Calculated properties

ScTiBiAlO$_6$ in No. 146 by GGA-PBEsol => total magnetic moment per atom 0.07 Bohr magnetons per atom
intermetallic YCrFe$_{11}$ in No. 44 by GGA-PBE => total magnetic moment per atom 1.54 Bohr magnetons per atom
Rb$_4$CdMn$_3$F$_{12}$ (rubidium cadmium manganese fluoride) in No. 65 by r²SCAN => total magnetic moment per atom 0.25 Bohr magnetons per atom
Ni$_2$Cu$_2$N (nickel copper nitride) in No. 123 by r²SCAN => total magnetic moment per atom 0.14 Bohr magnetons per atom
LiFeF$_3$ (lithium iron fluoride) in No. 36 by LDA => total magnetic moment per atom 0.00 Bohr magnetons per atom
intermetallic RuCoCuAl$_3$ in No. 38, +2.4% [100] uniaxial strain, lateral dimensions fixed by GGA-PBE => total magnetic moment per atom 0.09 Bohr magnetons per atom
intermetallic Ir$_2$CoAl$_3$ in No. 12, -1.2% [010] uniaxial strain by GGA-PBE => total magnetic moment per atom 0.04 Bohr magnetons per atom
Ir$_2$Mn$_4$O$_9$ (iridium manganese oxide) in No. 165 by r²SCAN => total magnetic moment per atom 1.07 Bohr magnetons per atom
intermetallic Fe$_7$Co in No. 187 by r2SCAN+rVV10 => total magnetic moment per atom 2.45 Bohr magnetons per atom
Mn$_3$InC (manganese indium carbide) in No. 221, ferromagnetic by PW91 => total magnetic moment per atom 1.16 Bohr magnetons per atom
intermetallic Mn$_3$Fe$_3$Sn$_2$ in No. 187, (0001) plane strained biaxially by +1.5% by AM05 => total magnetic moment per atom 1.55 Bohr magnetons per atom
ordered Sr$_{0.5}$Ca$_{0.5}$RuO$_3$ in No. 121, (001) plane strained biaxially by +2% by GGA-PBEsol (remark: doubtful) => total magnetic moment per atom 0.08 Bohr magnetons per atom